Calculated properties

Compound  Space group  System  Method  Result
Ti5Si3  P63/mcm  diffusion of interstitial S, highest TS for 3D diffusion, S coordination: 2 Si + 5 Ti, off-lattice host Si  r2SCAN  shortest S-Si interatomic distance 2.06 Å; shortest S-Ti interatomic distance 2.20 Å; off-center displacement of S from the vacancy at the nearest ideal Si site 1.07 Å; S jump distance 2.06 Å
VSi2  P6222  S interstitial (S_{i}), most favorable position, S surrounded by 4 Si and 4 V atoms  r2SCAN  shortest S-Si interatomic distance 2.19 Å; shortest S-V interatomic distance 2.49 Å; distance from S to the nearest ideal Si lattice site 1.66 Å